DFT results

Ge₃Sn₃N₈ in Pm, monoclinic | PET-MAD-S 1.6 (machine-learned potential) | energy of formation: 0.1 eV/atom
In₂SeS in R3m, rhombohedral, nanosheet, 1 layer | PBE+D3(BJ) (remark: doubtful) | ionization energy: 6.1 eV
TaNbN2 in Pc | DFT-r2SCAN | mean distance from Nb to its 6 nearest neighbours: 2.234 Å | mean distance from Ta to its 6 nearest neighbours: 2.231 Å
HfTiO₄ (hafnium titanate) in P2/c, monoclinic, (001) slab, 10.1 Å film | DFT-PBEsol | mean distance to the nearest neighbour: 1.940 Å | distance between the film's outermost nuclei: 8.526 Å | shortest distance between two atoms: 1.884 Å